GGA-PBEsol run on In2GaAlP4 in Cm finished: highest zone-centre vibration of the computed cell = 420.6 cm⁻¹